Calculated properties

Crystal & System & Functional & Remark & ΔBE(Co 2p3/2) vs. the substrate peak [eV] & Co 2p3/2 BE shift from the substrate line (initial-state part only) [eV] & ΔBE_final(Co 2p3/2) vs. substrate peak [eV] \\
\hline
bare Co(0001) & surface Co atom (bonded to 9 Co, and to O of the adsorbate; 0.1 Å above the adsorbate-free surface's top heavy atom; one of 3 alike) beside intact adsorbed CF3COOH, coverage 1.19 per nm² & r²SCAN ΔSCF on r²SCAN+rVV10 geometries & its lab check passed, but had no case like this; about the mean of a spin-split line & -0.15 & -0.15 & 0.00 \\